Simulation summary

crystal, symmetry, case, theory, remark, result
the gas-phase reaction BCl(NH2)2 → BCl(NH2) + NH2, -, -, CCSD(T)//PBE0-D3(BJ), not checked against measurements, bond dissociation energy at 298 K (as an enthalpy) 532.8 kJ/mol
the aqueous cleavage of the Si-O bond of Si(OH)2-O in the ring Si(OH)2O(SiH2O)4 (a cluster model of SiO2) by HF2⁻, -, "3 further explicit waters, etchant at 1 mol/L, associative path", LC-ωPBE-D3(BJ)/SMD//B3LYP-D4, this method missed its lab check, "Gibbs free energy of the reactant complex relative to the separated reactants at 25 °C 7.5 kJ/mol; Gibbs free energy of the first transition state (Si-F bond formation) relative to the separated reactants at 25 °C 40.6 kJ/mol; Gibbs free energy of the first intermediate (adduct) relative to the separated reactants at 25 °C 22.6 kJ/mol; Gibbs free energy of TS2 (2 H transfers) relative to the separated reactants at 25 °C 53.2 kJ/mol; Gibbs free energy change from the separated reactants to the second intermediate, an adduct, at 25 °C 36.9 kJ/mol; Gibbs free energy change from the isolated reactants to transition state 3 (silicon–oxygen bond scission) at 25 °C 45.7 kJ/mol"
hydrogen interstitial in low-density a-InGaZnO4 with a density of 4.75 g cm⁻³, -, -, HSE06 (relaxed in HSE06), "a learned potential made the glass; not checked against measurements; the RPA puts such levels lower in energy; some of its traps are shallow in r2SCAN, and may ionise in a larger cell", "σ[ε(+1/-1)], site-to-site 0.20 eV; transition energy E(+1/-1), standard deviation over sites, after any downhill jump in each charge state 0.19 eV"
hydrogen loss from adsorbed HCO (HCO* → CO* + H*) on the Si/Ti-terminated C54-TiSi2(131) slab with bulk axes a < b < c, -, -, rev-vdW-DF2, not checked against measurements, reaction energy with each species adsorbed separately 0.26 eV
amorphous ternary oxide containing gallium and zinc in a mole ratio of 1 to 5, -, "O atom (neighbours Ga at 1.81 Å (which has 3 O), Zn at 2.00 Å (4 O), Zn at 2.01 Å (4 O), Zn at 2.16 Å (4 O); 2.85 Å from the defect) at an O vacancy (charge +1; the missing O was bonded to 2 Ga and 1 Zn; nearest metals Ga at 1.6 Å, Zn at 1.8 Å, Ga at 2.1 Å, Zn at 3.4 Å and Zn at 3.4 Å)", DFT (r2SCAN), a learned potential made the glass; this form is never the stable one in HSE06, spin-up minus spin-down s-electron count in the atomic PAW sphere 0.003 electrons; n_p↑ − n_p↓ within the atomic PAW sphere 0.064 electrons
ruthenocene on a clean aluminum (111) surface, -, associative (non-dissociative) adsorption at 0.91 nm⁻², vdW-DF2, the same calculation in r2SCAN+rVV10 missed its lab check, ΔE_ads (negative means binding) -0.44 eV
AlNi, "Pm-3m, No. 221", "vacancies created by randomly removing Al atoms, concentration 24% on the aluminum sublattice, 11.8 per 100 sites overall, frozen ions, orientationally averaged", r2SCAN + Kubo-Greenwood on PBEsol geometries, not checked against measurements; many defects may have changed form on relaxing; not fully relaxed, residual resistivity ρ_0 54.2 uOhm cm; specific residual resistivity of the defects ρ_0/c 4.6 μΩ cm per % of sites
the first intermediate in the aqueous cleavage of the Si-Si bond of Si(OSiH3)2(SiH3)-SiH3 (a cluster model of silicon under its native oxide) by F⁻, -, "3 further explicit waters, etchant at 1 mol/L, associative path; at this point: adduct", B3LYP-D4/C-PCM, -, interatomic distance r(Si-Si) for the bond to the departing group 2.353 angstrom; interatomic distance between Si and F in the new bond 1.852 angstrom; ∠(new ligand–central atom–leaving group) 89 deg
non-crystalline In–Ga–Zn oxide with [In]:[Ga]:[Zn] = 5:1:3, -, "In atom (bonded to 5 O and 1 H; to 6 O without the defect; 2.05 Å from the defect) at an O vacancy holding one H (charge +1; as H on metal; the missing O was bonded to 3 In and 1 Zn; nearest metals In at 2.0 Å, In at 2.4 Å, In at 2.5 Å, Zn at 2.9 Å and In at 3.4 Å)", HSE06 on r2SCAN geometries, "such values missed their lab check, which had only other elements; a learned potential made the glass; the structure isn't a minimum in HSE06", ¹¹⁵In C_Q 170 MHz
non-crystalline In–Ga–Zn oxide with [In]:[Ga]:[Zn] = 5:1:6, -, "O atom (bonded to 4 In; 3.18 Å from the defect) at an O vacancy (charge +2; the missing O was bonded to 2 In and 2 Zn; nearest metals In at 2.5 Å, Zn at 2.6 Å, Zn at 2.6 Å, Zn at 2.6 Å and In at 2.7 Å)", DFT (r2SCAN), such values missed their lab check; a learned potential made the glass, ¹⁷O C_Q 3.72 MHz; asymmetry η_Q of the quadrupole coupling tensor 0.58
fragmentation of an isolated CHF2CF2CH2F molecule into CHF2CF2⁻ and CH2F upon electron attachment, -, "parent molecule: 1,1,2,2,3-pentafluoropropane", ωB97M-V//ωB97X-D3(BJ), not checked against measurements, minimum energy thermochemically required for the reaction at 0 K 2.40 eV
uncovered (111) face of CoSi2 with a terminal silicon–cobalt–silicon trilayer, -, "surface Co atom (bonded to H and 7 Si; 0.6 Å below the adsorbate-free surface's top heavy atom) beside reacted AlH3(NMe3) (split into C3H11AlN (on Co and Si) and H (on Co)), adsorbed at a surface density of 0.91 × 10¹⁴ per cm²", RPBE ΔSCF on r2SCAN+rVV10 geometries, "its lab check passed, but had no case like this; other products may be lower", ΔBE(Co 2p3/2) vs. the substrate peak -0.07 eV
the gas-phase dissociative ionization e⁻ + Si(vinyl)F → SiF⁺ + C2H3 + 2 e⁻, -, -, ωB97M-V//ωB97X-D3(BJ), not checked against measurements, minimum energy thermochemically required for the reaction at 0 K 10.88 eV
zincblende AlP, "F-43m, No. 216", "As dopant on an Al site, charge-neutral", hybrid DFT (HSE06), "from a small supercell, whose images affect the defect strongly", isotropic on-site force constant of As 9.5 eV/Å²
[HfCl4(H2O)2]⁰(aq), -, S = 0 state in an octahedral environment, B3LYP-D4/C-PCM with no outer waters, -, O–H bond length for the most positively charged H 0.972 angstrom; vibrational ZPE 137.0 kJ/mol; number of atoms directly bonded to the hafnium atom 6
pristine Ru(0001), -, "reaction Hf(NMe2)4 → C8H23HfN4* + H* (by C-H scission; Hf(NMe2)4 = tetrakis(dimethylamido)hafnium) at a full inhibitor layer of CF3COOH (bound by CF3COOH → C2O2F3* + ½ H2; 6.3 per nm²), 1.57 nm² surface unit cell", r2SCAN+rVV10, "not checked against measurements; other bonds change too; the inhibitors move aside, over an unknown barrier", reaction energy from the separated reactants to the adsorbed products 0.60 eV